DFT results

1. β-Ga2O3, defect pair of a carbon dopant on an oxygen site and a carbon dopant on an oxygen site, lowest-energy configuration for each charge state: HSE06 (remark: the supercell may bias an open shell's anisotropy; not checked against measurements) lowest principal value of the elastic dipole (positive if it expands the crystal) (charge +1, Fermi level at the valence band top) 0.2 eV, middle principal value of the elastic dipole (positive if it expands the crystal) (charge +1, Fermi level at the valence band top) 11.5 eV, highest principal value of the elastic dipole (positive if it expands the crystal) (charge +1, Fermi level at the valence band top) 14.9 eV
2. BN (F-43m), As on N's site next to a vacancy of N, in the lowest form on its migration path: HSE06 (remark: not checked against measurements) lowest principal value of the elastic dipole (positive if it expands the crystal) (charge +1, Fermi level at the valence band top) 12.5 eV, middle principal value of the elastic dipole (positive if it expands the crystal) (charge +1, Fermi level at the valence band top) 36.1 eV, highest principal value of the elastic dipole (positive if it expands the crystal) (charge +1, Fermi level at the valence band top) 38.5 eV
3. θ-Al2Cu, silver dopant on a copper site: PBEsol (remark: not checked against measurements) lowest principal value of the elastic dipole (positive if it expands the crystal) 5.3 eV, middle principal value of the elastic dipole (positive if it expands the crystal) 5.3 eV, highest principal value of the elastic dipole (positive if it expands the crystal) 6.9 eV
4. MnP-type NiSi, phosphorus dopant on a nickel site: PBEsol (remark: not checked against measurements) lowest principal value of the elastic dipole (positive if it expands the crystal) 1.5 eV, middle principal value of the elastic dipole (positive if it expands the crystal) 12.6 eV, highest principal value of the elastic dipole (positive if it expands the crystal) 12.9 eV
5. rhombohedral AlLaO3, oxygen–lanthanum divacancy, lowest-energy configuration for each charge state: HSEsol (remark: rough, as the host's stress is far from linear; the supercell may bias an open shell's anisotropy; not checked against measurements) lowest principal value of the elastic dipole (positive if it expands the crystal) (charge 0) -4.2 eV, middle principal value of the elastic dipole (positive if it expands the crystal) (charge 0) -0.2 eV, highest principal value of the elastic dipole (positive if it expands the crystal) (charge 0) 2.2 eV
6. m-HfO2, cadmium dopant on a hafnium site, lowest-energy configuration for each charge state: DD-r2SCAN (remark: not checked against measurements) lowest principal value of the elastic dipole (positive if it expands the crystal) (charge -2, Fermi level at the valence band top) 7.5 eV, middle principal value of the elastic dipole (positive if it expands the crystal) (charge -2, Fermi level at the valence band top) 9.3 eV, highest principal value of the elastic dipole (positive if it expands the crystal) (charge -2, Fermi level at the valence band top) 17.4 eV
7. bixbyite In2O3 (Ia-3), C on O's site next to a vacancy of O, in the lowest form on its migration path: PBEsol (remark: depends on the cell's size; a rival form or path lies close; not checked against measurements) lowest principal value of the elastic dipole (positive if it expands the crystal) (charge 0) 5.5 eV, middle principal value of the elastic dipole (positive if it expands the crystal) (charge 0) 8.8 eV, highest principal value of the elastic dipole (positive if it expands the crystal) (charge 0) 10.4 eV
8. HfSiO4 (I41/amd), oxygen–hafnium divacancy, lowest-energy configuration for each charge state: DD-r2SCAN (remark: not checked against measurements) lowest principal value of the elastic dipole (positive if it expands the crystal) (charge -2, Fermi level at the valence band top) 8.0 eV, middle principal value of the elastic dipole (positive if it expands the crystal) (charge -2, Fermi level at the valence band top) 11.4 eV, highest principal value of the elastic dipole (positive if it expands the crystal) (charge -2, Fermi level at the valence band top) 25.1 eV
9. AlN, beryllium dopant on an aluminum site, lowest-energy configuration for each charge state: r2SCAN (remark: not checked against measurements) lowest principal value of the elastic dipole (positive if it expands the crystal) (charge 0) -3.4 eV, middle principal value of the elastic dipole (positive if it expands the crystal) (charge 0) -3.4 eV, highest principal value of the elastic dipole (positive if it expands the crystal) (charge 0) -1.4 eV
10. Si, substitutional silver, lowest-energy configuration for each charge state: HSE06 (remark: the spin is unsure) lowest principal value of the elastic dipole (positive if it expands the crystal) (charge +1, Fermi level at the valence band top) -2.1 eV, middle principal value of the elastic dipole (positive if it expands the crystal) (charge +1, Fermi level at the valence band top) 6.3 eV, highest principal value of the elastic dipole (positive if it expands the crystal) (charge +1, Fermi level at the valence band top) 6.3 eV
11. ZrHfO4 (Pc), oxygen–hafnium divacancy, chemically ordered alloy, most stable configuration at every charge state: HSE06 (remark: not checked against measurements) lowest principal value of the elastic dipole (positive if it expands the crystal) (charge -2, Fermi level at the valence band top) 1.5 eV, middle principal value of the elastic dipole (positive if it expands the crystal) (charge -2, Fermi level at the valence band top) 7.9 eV, highest principal value of the elastic dipole (positive if it expands the crystal) (charge -2, Fermi level at the valence band top) 15.1 eV
12. 3C-SiC, aluminum dopant on a silicon site, lowest-energy configuration for each charge state: DD-r2SCAN (remark: not checked against measurements) lowest principal value of the elastic dipole (positive if it expands the crystal) (charge 0) 0.8 eV, middle principal value of the elastic dipole (positive if it expands the crystal) (charge 0) 7.7 eV, highest principal value of the elastic dipole (positive if it expands the crystal) (charge 0) 7.7 eV
13. hcp Co (P63/mmc), substitutional zinc: RPBE (remark: this method missed its lab check) lowest principal value of the elastic dipole (positive if it expands the crystal) 2.6 eV, middle principal value of the elastic dipole (positive if it expands the crystal) 2.6 eV, highest principal value of the elastic dipole (positive if it expands the crystal) 3.1 eV
14. α-quartz SiO2 (P3221), interstitial Zr, in the lowest form on its migration path: PBEsol (remark: the supercell may bias an open shell's anisotropy; not checked against measurements) lowest principal value of the elastic dipole (positive if it expands the crystal) (charge +2, Fermi level at the valence band top) -1.0 eV, middle principal value of the elastic dipole (positive if it expands the crystal) (charge +2, Fermi level at the valence band top) 0.4 eV, highest principal value of the elastic dipole (positive if it expands the crystal) (charge +2, Fermi level at the valence band top) 6.0 eV
15. α-Al2O3 (R-3c), F on O's site, in its lowest form at each charge: DD-r2SCAN (remark: not checked against measurements) lowest principal value of the elastic dipole (positive if it expands the crystal) (charge -1, Fermi level at the valence band top) 3.0 eV, middle principal value of the elastic dipole (positive if it expands the crystal) (charge -1, Fermi level at the valence band top) 12.5 eV, highest principal value of the elastic dipole (positive if it expands the crystal) (charge -1, Fermi level at the valence band top) 22.8 eV
16. Si2N2O (Cmc21), Mn on Si's site, in its lowest form at each charge: r2SCAN (remark: the supercell may bias an open shell's anisotropy; not checked against measurements) lowest principal value of the elastic dipole (positive if it expands the crystal) (charge -1, Fermi level at the valence band top) 4.6 eV, middle principal value of the elastic dipole (positive if it expands the crystal) (charge -1, Fermi level at the valence band top) 9.0 eV, highest principal value of the elastic dipole (positive if it expands the crystal) (charge -1, Fermi level at the valence band top) 13.7 eV
17. ZnGaInO4 (P2/m), defect pair of a tungsten dopant on an indium site and a lithium dopant on a zinc site, cation-ordered structure, lowest-energy configuration for each charge state: HSE06 (remark: the supercell may bias an open shell's anisotropy; not checked against measurements) lowest principal value of the elastic dipole (positive if it expands the crystal) (charge +1, Fermi level at the valence band top) -8.2 eV, middle principal value of the elastic dipole (positive if it expands the crystal) (charge +1, Fermi level at the valence band top) -4.1 eV, highest principal value of the elastic dipole (positive if it expands the crystal) (charge +1, Fermi level at the valence band top) 0.7 eV
18. diamond (C), defect pair of substitutional oxygen and substitutional aluminum, lowest-energy configuration for each charge state: DD-r2SCAN lowest principal value of the elastic dipole (positive if it expands the crystal) (charge 0) 20.4 eV, middle principal value of the elastic dipole (positive if it expands the crystal) (charge 0) 29.8 eV, highest principal value of the elastic dipole (positive if it expands the crystal) (charge 0) 52.3 eV
19. monoclinic ZrO2 (P21/c), Hf on Zr's site, in its lowest form at each charge: HSE06 (remark: not checked against measurements) lowest principal value of the elastic dipole (positive if it expands the crystal) (charge 0) -0.8 eV, middle principal value of the elastic dipole (positive if it expands the crystal) (charge 0) -0.5 eV, highest principal value of the elastic dipole (positive if it expands the crystal) (charge 0) -0.2 eV
20. Mo, copper-vacancy complex, lowest-energy state along the hop path: RPBE (remark: the same calculation in PBEsol missed its lab check) lowest principal value of the elastic dipole (positive if it expands the crystal) -13.7 eV, middle principal value of the elastic dipole (positive if it expands the crystal) -12.5 eV, highest principal value of the elastic dipole (positive if it expands the crystal) -12.5 eV
21. ZnO, defect pair of a zinc vacancy and a magnesium dopant on a zinc site, lowest-energy state along the hop path: PBEsol (remark: a rival form or path lies close; not checked against measurements) lowest principal value of the elastic dipole (positive if it expands the crystal) (charge -2, Fermi level at the valence band top) -0.5 eV, middle principal value of the elastic dipole (positive if it expands the crystal) (charge -2, Fermi level at the valence band top) 0.6 eV, highest principal value of the elastic dipole (positive if it expands the crystal) (charge -2, Fermi level at the valence band top) 0.6 eV
22. MgO, iron dopant on a magnesium site, lowest-energy configuration for each charge state: HSE06 (remark: the supercell may bias an open shell's anisotropy; not checked against measurements) lowest principal value of the elastic dipole (positive if it expands the crystal) (charge 0) 0.6 eV, middle principal value of the elastic dipole (positive if it expands the crystal) (charge 0) 2.7 eV, highest principal value of the elastic dipole (positive if it expands the crystal) (charge 0) 2.7 eV
23. CuAu-I ordered InGaAs2 (P-4m2), interstitial La, an ordered alloy, in the lowest form on its migration path: r2SCAN (remark: a rival form or path lies close; not checked against measurements) lowest principal value of the elastic dipole (positive if it expands the crystal) (charge +3, Fermi level at the valence band top) 13.3 eV, middle principal value of the elastic dipole (positive if it expands the crystal) (charge +3, Fermi level at the valence band top) 20.0 eV, highest principal value of the elastic dipole (positive if it expands the crystal) (charge +3, Fermi level at the valence band top) 22.7 eV
24. beta-Si3N4, defect pair of an oxygen interstitial and an aluminum dopant on a silicon site, lowest-energy configuration for each charge state: DD-r2SCAN (remark: the supercell may bias an open shell's anisotropy; not checked against measurements) lowest principal value of the elastic dipole (positive if it expands the crystal) (charge +1, Fermi level at the valence band top) 9.3 eV, middle principal value of the elastic dipole (positive if it expands the crystal) (charge +1, Fermi level at the valence band top) 13.4 eV, highest principal value of the elastic dipole (positive if it expands the crystal) (charge +1, Fermi level at the valence band top) 14.5 eV
25. B20 CoSi, silicon vacancy: RPBE (remark: not checked against measurements) lowest principal value of the elastic dipole (positive if it expands the crystal) -3.1 eV, middle principal value of the elastic dipole (positive if it expands the crystal) -3.1 eV, highest principal value of the elastic dipole (positive if it expands the crystal) -1.9 eV
26. hexagonal La2O3 (P-3m1), Ni on La's site, in its lowest form at each charge: HSE06 (remark: the supercell may bias an open shell's anisotropy; not checked against measurements) lowest principal value of the elastic dipole (positive if it expands the crystal) (charge 0) -7.8 eV, middle principal value of the elastic dipole (positive if it expands the crystal) (charge 0) -7.7 eV, highest principal value of the elastic dipole (positive if it expands the crystal) (charge 0) 1.8 eV
27. zincblende SiGe (F-43m), nitrogen interstitial, atomically ordered alloy, minimum-energy site along the migration pathway: PBEsol (remark: not checked against measurements) lowest principal value of the elastic dipole (positive if it expands the crystal) (charge -1, Fermi level at the valence band top) -0.7 eV, middle principal value of the elastic dipole (positive if it expands the crystal) (charge -1, Fermi level at the valence band top) 1.7 eV, highest principal value of the elastic dipole (positive if it expands the crystal) (charge -1, Fermi level at the valence band top) 8.0 eV
28. GaN, molybdenum interstitial, lowest-energy configuration for each charge state: HSE06 (remark: not checked against measurements) lowest principal value of the elastic dipole (positive if it expands the crystal) (charge +3, Fermi level at the valence band top) 15.9 eV, middle principal value of the elastic dipole (positive if it expands the crystal) (charge +3, Fermi level at the valence band top) 26.6 eV, highest principal value of the elastic dipole (positive if it expands the crystal) (charge +3, Fermi level at the valence band top) 28.0 eV
29. anatase TiO2, iron dopant on a titanium site, lowest-energy configuration for each charge state: r2SCAN (remark: the supercell may bias an open shell's anisotropy; not checked against measurements) lowest principal value of the elastic dipole (positive if it expands the crystal) (charge 0) -3.1 eV, middle principal value of the elastic dipole (positive if it expands the crystal) (charge 0) 0.4 eV, highest principal value of the elastic dipole (positive if it expands the crystal) (charge 0) 0.4 eV
30. rutile GeO2 (P42/mnm), Ti on Ge's site next to a vacancy of Ge, in the lowest form on its migration path: HSE06 (remark: a rival form or path lies close; not checked against measurements) lowest principal value of the elastic dipole (positive if it expands the crystal) (charge -4, Fermi level at the valence band top) 13.5 eV, middle principal value of the elastic dipole (positive if it expands the crystal) (charge -4, Fermi level at the valence band top) 21.7 eV, highest principal value of the elastic dipole (positive if it expands the crystal) (charge -4, Fermi level at the valence band top) 26.3 eV
31. C54-TiSi2, defect pair of a titanium vacancy and a gallium dopant on a titanium site, lowest-energy state along the hop path: PBEsol (remark: not checked against measurements) lowest principal value of the elastic dipole (positive if it expands the crystal) -5.9 eV, middle principal value of the elastic dipole (positive if it expands the crystal) 0.6 eV, highest principal value of the elastic dipole (positive if it expands the crystal) 4.7 eV
32. zinc-blende GaAs (F-43m), Cu on Ga's site next to a vacancy of As, in its lowest form at each charge: DD-r2SCAN lowest principal value of the elastic dipole (positive if it expands the crystal) (charge +1, Fermi level at the valence band top) 2.5 eV, middle principal value of the elastic dipole (positive if it expands the crystal) (charge +1, Fermi level at the valence band top) 7.9 eV, highest principal value of the elastic dipole (positive if it expands the crystal) (charge +1, Fermi level at the valence band top) 7.9 eV